Computed values

## bare TiN(100) versus amorphous Si3N4 with 4.3 NH2 and 4.3 NH per nm², initial uptake of bis(cyclopentadienyl)ruthenium after the inhibitor acetic acid (100 Pa; a layer with a one-molecule gap in each cell wherever it stays), precursor at 10 Pa
transition-state theory on r2SCAN+rVV10 (no better than guessing on published processes) results
remark: this method missed its lab check on sticking probabilities; first steps on ideal surfaces, not a film's selectivity; one patch of a glass that a learned potential made; the slab has a lower form; this approach missed its lab check on selectivity; uptake on TiN(100) is rough
log10 of the uptake rate on TiN(100) over that on Si3N4 (150 °C): 25.8
log10 of the uptake rate on TiN(100) over that on Si3N4 (250 °C): 21.1
log10 of the uptake rate on TiN(100) over that on Si3N4 (350 °C): 17.8